Calculated properties

Within r²SCAN+U, O6 Sr2 Ti1 W1 (P-1) is found to have a C45 of 9.0 GPa, a C46 of 9.7 GPa and a C56 of 10.9 GPa.
Within r2SCAN, tristrontium tetraphosphate (P-1) is found to have a C44 of 39.3 GPa, a C55 of 38.6 GPa, a C66 of 29.3 GPa, a C14 of 4.5 GPa, a C15 of -1.6 GPa and a C16 of -0.7 GPa.
Mg1 Rh5 Zn6 (Immm) was studied in r2SCAN, where its Rh 4d contribution to N(EF) in states per eV per Rh atom equals 0.44 and its Zn 3d contribution to N(EF) in states per eV per Zn atom equals 0.012.
ScZrAg2 (P4mm) was studied in r2SCAN, where its 3d orbital population per Sc atom (occupied states) equals 1.9, its centre of gravity of the occupied Sc 3d states with respect to the Fermi energy equals -1.15 eV, its 4d orbital population per Zr atom (occupied states) equals 3.2, its centre of gravity of the occupied Zr 4d states with respect to the Fermi energy equals -1.25 eV, its 4d orbital population per Ag atom (occupied states) equals 9.8 and its centre of gravity of the occupied Ag 4d states with respect to the Fermi energy equals -5.27 eV.
Within r²SCAN+SOC, Cu1 Li1 O1 (I4/mmm) is found to have a valence-band spin splitting of 0.00 meV, a k-linear spin-splitting coefficient of the valence band of 0.00 eV Å, a spin-splitting energy ΔE (CB) of 0.00 meV and a conduction-band spin-splitting constant α of 0.00 eV Å.
Tl3MnIn3Br8 (R-3m) was studied in HSE06, where its computed minimum vertical gap between the valence and conduction bands equals 2.36 eV and its computed Eg (with SOC) equals 2.23 eV.
Within r2SCAN, Ho1 Sn2 Zn1 (P4/nmm) is found to have an average volume of holmium atoms by Bader partitioning of 17.6 Å³, an average volume of zinc atoms by Bader partitioning of 17.4 Å³ and an average volume of tin atoms by Bader partitioning of 28.2 Å³.
Within r²SCAN shifted to the HSE06 gap, F4 Mg1 Zn1 (Pnc2) is found to have a threshold energy for direct absorption of 1 per micrometer of 8.39 eV, a computed absorption onset energy minus bandgap of 1.07 eV, a threshold energy for direct absorption of 10 per micrometer of 8.94 eV, a 589 nm absorption coefficient due to k-conserving transitions of 0.00 per μm and a maximum theoretical PV efficiency for a 0.5-micrometer-thick absorber (direct absorption only) of 0.0 %.
Ge2 K1 O9 V3 (P63/mmc) was studied in r²SCAN+U, where its net magnetic moment μ equals 0.00 μB per atom.
Within r2SCAN, the Mössbauer hyperfine parameters of 151Eu in Eu6 O12 Os1 (R-3) is found to have a Eu isomer shift δ (vs. EuF3) of 0.8 mm/s.
Ca1 Ga3 Zn1 (I4mm) was studied in r2SCAN, where its average volume of calcium atoms by Bader partitioning equals 14.5 Å³, its average volume of zinc atoms by Bader partitioning equals 19.0 Å³ and its average volume of gallium atoms by Bader partitioning equals 20.7 Å³.
Within r2SCAN, Au1 In3 Ir1 (P2) is found to have an electronic density of states N(EF) with SO coupling of 0.34 per eV per atom.
Within r²SCAN+rVV10, As2 Ca1 Pb2 (R-3m) is found to have a DOS at EF of 0.018 per eV per atom.
TmMo6Se8 (R-3) was studied in r2SCAN, where its DOS at EF equals 0.49 per eV per atom.
Within r2SCAN, Ru4 Si1 Ti3 (R-3m) is found to have an imaginary part of the dielectric constant due to interband transitions at 3 eV of 33 and an imaginary part of the dielectric constant due to interband transitions at 5 eV of 16.
Within r2SCAN, Ag4 Al2 Sc3 (C2/m) is found to have a ρ × λ (worst axis) of 21.6 ×10⁻¹⁶ Ω m².